DFT results

non-crystalline Y2O3, reaction Y-O + HCl → Y-Cl + H-O of one molecule with one Y-O bond, reaction product at a typical 2.23 Å bond, attacked Y 6-fold coordinated by O, leaving O bound to 4 Y at 104°, 110° and 115° to the bond by r²SCAN+rVV10 (remark: a learned potential made the glass; other bonds change too; the molecule falls apart with no barrier; the attacked bond doesn't fully break) => Bader charge of the attacked Y 2.19 e, Bader charge of the leaving O -1.42 e, Bader charge of the molecule's Cl -0.77 e, Bader charge of the transferred H 0.62 e